Calculated properties

- AuRuLa2N (P4/mmm, no. 123): r²SCAN ρλ product along the least favorable axis 17.4 ×10⁻¹⁶ Ω m²